DFT results

Al2C2Ti3V (space group P-3m1), boron-for-carbon substitution (site 2 of 3), doped with 8.33% boron | DFT-r2SCAN | density of states within about 0.4 eV of the Fermi level: 0.425 states/eV per atom
CuGa2Te4 (space group P-42m) | DFT-PBEsol | density of states within about 0.4 eV of the Fermi level: 0.436 states/eV per atom